First-principles data

A neutral Cd vacancy (site 1 of 6) in Cd8S7Se (space group Pmm2) (32-atom cell, from the pure elements) was studied in r2SCAN+D3(BJ)-ATM, where its formation energy equals 4.42 eV.